DFT results

Calculations on the reaction Cd(acac)* + F* + Hacac(g) → Cd(acac)2* + HF(g) at a top Cd atom (originally bonded to 7 F) on CdF2 (111) surface (surface unit cell of 1.50 nm²) with r2SCAN+rVV10 (remark: not checked against measurements) yield a reaction energy of the ligand's uptake of 0.10 eV.
With RPBE ΔSCF on r2SCAN+rVV10 geometries, we obtain for a surface Mo atom (bonded to 10 Mo, and to F of the adsorbate; 0.2 Å above the adsorbate-free surface's top heavy atom; one of 3 alike) beside intact adsorbed TiF4 on pristine Mo(110) (coverage = 0.89/nm2) (remark: its lab check passed, but had no case like this) a Mo 3d5/2 BE (vs. E_F, one-point calibration to experiment) of 227.99 eV and a Mo 3d5/2 binding energy shift relative to the substrate peak of 0.10 eV.
Calculations on the overall reaction Pt(CH3)2(CO)2(g) + 2 NH3(g) → Pt(s) + 2 HCN(g) + 2 CO(g) + 5 H2(g) with r2SCAN+rVV10//rev-vdW-DF2 (remark: this method missed its lab check, putting depositions too far uphill) yield an electronic energy of reaction of 6.31 eV, a ΔG at 200 °C with each gas at 1 bar of 1.62 eV, a ΔG at 300 °C with each gas at 1 bar of 0.88 eV and a ΔG at 400 °C with each gas at 1 bar of 0.13 eV.
With HISS, we obtain for a V_N–H complex near the SiO2/polar GaN interface (interface 2 (SiO2 on N-polar GaN(000-1)), 5.9 Å into the GaN) (remark: one site in one model; not checked against measurements) an energy released on binding a free H atom, with the defect in charge state +1 both before and after of 1.24 eV, an energy released on binding a free H atom, with the defect in charge state 0 both before and after of 2.40 eV and a H binding energy E_b (free-atom reference, positive if bound, E_F at the GaN CBM) of 1.94 eV.